HSE06 hybrid DFT predicts that a near-interface Ge vacancy in SiO2/Si0.75Ge0.25(110) (Si0.75Ge0.25 pseudomorphic to Si) (at a depth of 6.8 Å in the Si0.75Ge0.25 from interface 1, with 1 Ge + 3 Si as nearest neighbors) (remark: one site in one model; shallow levels aren't counted; a nearby site is lower; a lower state of another sort isn't counted) has an energetically favoured charge state with EF at the top of the Si0.75Ge0.25 valence band of 0.00 e and a stable charge state at the CBM of Si0.75Ge0.25 of -2 e.
TASK predicts that interstitial H near the interface of pseudomorphic Si on Si0.75Ge0.25(001) (4.1 Å into the Si from interface 1, bonded to 2 Si at charge +1, bonded to 1 Si at charge -1) (remark: one site in one model; shallow levels aren't counted) has an energetically favoured charge state with EF at the top of the Si0.75Ge0.25 valence band of 1 e and a stable charge state at the CBM of Si0.75Ge0.25 of -1 e.
HSE06 hybrid DFT gives V_Ge near the interface of HfO2/SiO2 on Si0.75Ge0.25(001) strained to Si (depth 4.5 Å into Si0.75Ge0.25 from interface 4 (bottom Si0.75Ge0.25(001)/SiO2 interface), bonded to 1 Ge and 3 Si) (remark: one site in one model; shallow levels aren't counted; a nearby site is lower; a lower state of another sort isn't counted) an energetically favoured charge state with EF at the top of the Si0.75Ge0.25 valence band of 1 e and a stable charge state at the CBM of Si0.75Ge0.25 of -2 e.